Simulation summary

Compound  Space group  measured  Theory  Remark  Result
Ca2GaRhO5  Cmc21  -  HSE06  -  electronic contribution to the dielectric constant 4.40; refr. index 2.10; optical anisotropy Δn 0.263; below-bandgap Fresnel reflectance 0.125; electronic polarisability 13.4 Å³ per formula unit
Sn$_2$O$_3$  R$\bar{3}$  -  HSE06  -  electronic contribution to the dielectric constant 4.19; refr. index 2.05; optical anisotropy Δn 0.093; below-bandgap Fresnel reflectance 0.118; electronic polarisability 10.3 Å³ per formula unit
Sb$_2$AsSe$_2$  C2/m  -  r2SCAN and r2SCAN+rVV10  -  electronic contribution to the dielectric constant 18.6; ε$_{ionic}$ 33.8; refr. index 4.31; optical anisotropy Δn 0.620; below-bandgap Fresnel reflectance 0.389; electronic polarisability 27.1 Å³ per formula unit
PdN2F3  C2/m  -  HSE06  -  electronic contribution to the dielectric constant 3.30; refr. index 1.82; optical anisotropy Δn 0.592; below-bandgap Fresnel reflectance 0.084; electronic polarisability 8.96 Å³ per formula unit
BaZrO$_3$  Imma  BaZrO3 (Pm-3m): electronic permittivity = 4  r2SCAN  -  electronic contribution to the dielectric constant 4.48; ε$_{ionic}$ 48.8; refr. index 2.12; optical anisotropy Δn 0.001; below-bandgap Fresnel reflectance 0.129; electronic polarisability 9.54 Å³ per formula unit
AgHg$_2$GaS$_4$  I$\bar{4}$2m  -  r2SCAN  -  electronic contribution to the dielectric constant 7.98; ε$_{ionic}$ 9.64; refr. index 2.83; optical anisotropy Δn 0.001; below-bandgap Fresnel reflectance 0.228; electronic polarisability 31.7 Å³ per formula unit
BaRuO$_4$  P2$_1$/c  -  r2SCAN and HSE06  -  electronic contribution to the dielectric constant 3.49; ε$_{ionic}$ 9.27; refr. index 1.87; optical anisotropy Δn 0.103; below-bandgap Fresnel reflectance 0.092; electronic polarisability 11.2 Å³ per formula unit
Ba$_2$InAlO$_5$  Imma  -  r2SCAN  -  electronic contribution to the dielectric constant 3.77; ε$_{ionic}$ 10.9; refr. index 1.94; optical anisotropy Δn 0.058; below-bandgap Fresnel reflectance 0.102; electronic polarisability 15.8 Å³ per formula unit
NaClO$_4$·H$_2$O  C2/c  -  r2SCAN  -  electronic contribution to the dielectric constant 2.06; ε$_{ionic}$ 2.74; refr. index 1.43; optical anisotropy Δn 0.028; below-bandgap Fresnel reflectance 0.032; electronic polarisability 6.77 Å³ per formula unit
C$_{24}$H$_{20}$BRb  I$\bar{4}$2m  -  HSE06  -  electronic contribution to the dielectric constant 2.68; refr. index 1.64; optical anisotropy Δn 0.014; below-bandgap Fresnel reflectance 0.058; electronic polarisability 41.4 Å³ per formula unit
SnCrAuS3  Cmcm, No. 63  -  r2SCAN and PBEsol+U  -  electronic contribution to the dielectric constant 17.8; ε$_{ionic}$ 8.34; refr. index 4.22; optical anisotropy Δn 0.113; below-bandgap Fresnel reflectance 0.381; electronic polarisability 25.2 Å³ per formula unit
BaFeTeO$_6$  P312  -  HSE06  -  electronic contribution to the dielectric constant 4.32; refr. index 2.08; optical anisotropy Δn 0.432; below-bandgap Fresnel reflectance 0.123; electronic polarisability 16.9 Å³ per formula unit
CsNiPO$_4$·6H$_2$O  F$\bar{4}$3m  -  r2SCAN+U and HSE06  has imaginary modes  electronic contribution to the dielectric constant 2.27; refr. index 1.51; optical anisotropy Δn 0.000; below-bandgap Fresnel reflectance 0.041; electronic polarisability 17.8 Å³ per formula unit; maximum polar LO phonon wavenumber 3318 cm^-1
AgScZrSe$_4$  Imma  -  HSE06  -  electronic contribution to the dielectric constant 8.44; refr. index 2.90; optical anisotropy Δn 0.124; below-bandgap Fresnel reflectance 0.238; electronic polarisability 29.7 Å³ per formula unit
FeCl3  P312  -  r2SCAN+U+rVV10 and HSE06  -  electronic contribution to the dielectric constant 4.03; ε$_{ionic}$ 4.30; refr. index 2.01; optical anisotropy Δn 0.284; below-bandgap Fresnel reflectance 0.112; electronic polarisability 11.1 Å³ per formula unit
C$_{10}$H$_{20}$CaN$_2$O$_8$S$_2$  P$\bar{1}$  -  r2SCAN and r2SCAN+rVV10  -  electronic contribution to the dielectric constant 2.50; ε$_{ionic}$ 1.42; refr. index 1.58; optical anisotropy Δn 0.126; below-bandgap Fresnel reflectance 0.051; electronic polarisability 30.8 Å³ per formula unit
Al$_8$SbAs$_7$  F$\bar{4}$3m  -  HSE06  -  electronic contribution to the dielectric constant 8.46; refr. index 2.91; optical anisotropy Δn 0.000; below-bandgap Fresnel reflectance 0.239; electronic polarisability 64.5 Å³ per formula unit
Ca$_2$Ta$_2$O$_7$  C2/m  -  r2SCAN  -  electronic contribution to the dielectric constant 3.20; ε$_{ionic}$ 6.11; refr. index 1.79; optical anisotropy Δn 0.087; below-bandgap Fresnel reflectance 0.080; electronic polarisability 17.8 Å³ per formula unit
MgAl$_2$O$_4$  P3m1  MgAl2O4 (Fd-3m): electronic permittivity = 3 (square of refractive index); MgAl2O4 (spinel, Fd-3m): refractive index = 1.719 (at 589 nm, artificial)  r2SCAN  -  electronic contribution to the dielectric constant 2.92; ε$_{ionic}$ 5.16; refr. index 1.71; optical anisotropy Δn 0.002; below-bandgap Fresnel reflectance 0.068; electronic polarisability 6.14 Å³ per formula unit
WO(PO$_4$)  P2$_1$2$_1$2$_1$  -  HSE06  -  electronic contribution to the dielectric constant 4.18; refr. index 2.04; optical anisotropy Δn 0.337; below-bandgap Fresnel reflectance 0.118; electronic polarisability 11.9 Å³ per formula unit
NaPO$_3$  P$\bar{1}$  NaPO3 (amorphous): refractive index = 1.482 (at 589 nm, Graham's salt glass)  r2SCAN  -  electronic contribution to the dielectric constant 2.30; ε$_{ionic}$ 2.84; refr. index 1.51; optical anisotropy Δn 0.032; below-bandgap Fresnel reflectance 0.042; electronic polarisability 4.53 Å³ per formula unit
La2Ti2O5Se2  C2/m  -  HSE06  -  electronic contribution to the dielectric constant 6.04; refr. index 2.46; optical anisotropy Δn 0.176; below-bandgap Fresnel reflectance 0.178; electronic polarisability 28.4 Å³ per formula unit
Ca$_5$P$_8$  C2/m  -  r2SCAN  -  electronic contribution to the dielectric constant 8.36; ε$_{ionic}$ 7.34; refr. index 2.89; optical anisotropy Δn 0.070; below-bandgap Fresnel reflectance 0.236; electronic polarisability 49.6 Å³ per formula unit
Pd$_2$CrO$_6$  P$\bar{1}$  -  HSE06  -  electronic contribution to the dielectric constant 7.64; refr. index 2.76; optical anisotropy Δn 1.380; below-bandgap Fresnel reflectance 0.220; electronic polarisability 16.5 Å³ per formula unit
Ag$_2$Ga$_2$TeSe$_3$  C2  -  r2SCAN and r2SCAN+rVV10  -  electronic contribution to the dielectric constant 8.30; ε$_{ionic}$ 2.64; refr. index 2.88; optical anisotropy Δn 0.042; below-bandgap Fresnel reflectance 0.235; electronic polarisability 34.9 Å³ per formula unit
MgCr$_2$Se$_4$  Fd$\bar{3}$m  -  HSE06  -  electronic contribution to the dielectric constant 7.82; refr. index 2.80; optical anisotropy Δn 0.000; below-bandgap Fresnel reflectance 0.224; electronic polarisability 25.5 Å³ per formula unit
Ca$_3$MgTe$_4$  Cmmm  -  r2SCAN and r2SCAN+rVV10  -  electronic contribution to the dielectric constant 6.29; ε$_{ionic}$ 8.00; refr. index 2.51; optical anisotropy Δn 0.006; below-bandgap Fresnel reflectance 0.185; electronic polarisability 37.2 Å³ per formula unit
In(TeO$_3$)F  P2$_1$/c  -  HSE06  -  electronic contribution to the dielectric constant 3.59; refr. index 1.89; optical anisotropy Δn 0.195; below-bandgap Fresnel reflectance 0.095; electronic polarisability 9.48 Å³ per formula unit
ScCrN$_2$  R$\bar{3}$m  -  HSE06  -  electronic contribution to the dielectric constant 9.06; refr. index 3.01; optical anisotropy Δn 0.018; below-bandgap Fresnel reflectance 0.251; electronic polarisability 6.94 Å³ per formula unit
AlCrO$_3$  R$\bar{3}$  -  HSE06  -  electronic contribution to the dielectric constant 4.05; refr. index 2.01; optical anisotropy Δn 0.033; below-bandgap Fresnel reflectance 0.113; electronic polarisability 5.49 Å³ per formula unit
Cd5OS4  I-4m2  -  r2SCAN  -  electronic contribution to the dielectric constant 5.72; ε$_{ionic}$ 4.17; refr. index 2.39; optical anisotropy Δn 0.029; below-bandgap Fresnel reflectance 0.168; electronic polarisability 33.8 Å³ per formula unit
NaCoH$_2$BP$_2$O$_9$  P2$_1$/c  -  HSE06  -  electronic contribution to the dielectric constant 2.48; refr. index 1.57; optical anisotropy Δn 0.027; below-bandgap Fresnel reflectance 0.050; electronic polarisability 13.4 Å³ per formula unit